DFT results

crystal	theory	result
a Σ5 twist (100) grain boundary in Ir	PET-MAD (a learned potential)	grain boundary energy (GBE) 1.14 J m-2; excess volume 0.254 Å
Co Σ5(310) grain boundary	PET-MAD (a learned potential)	grain boundary energy (GBE) 1.45 J m-2; excess volume 0.220 Å
a Σ17(410) grain boundary in Mo	LDA (Quantum ESPRESSO, on a learned potential's structure)	grain boundary energy (GBE) 2.09 J m-2
Σ3(111) GB in pure Cu	r²SCAN (our DFT code, relaxing)	grain boundary energy (GBE) 0.0174 J m-2; excess volume 0.0204 Å; specific resistance 0.02545 fΩ m²
Ru (10-11) grain boundary	r2SCAN meta-GGA	grain boundary energy (GBE) 0.571 J m-2; excess volume 0.0591 Å; specific resistance 0.2857 fΩ m²
Σ = 9 (221) coincidence site lattice boundary in pure rhodium	PET-MAD (a learned potential)	grain boundary energy (GBE) 1.13 J m-2; excess volume 0.249 Å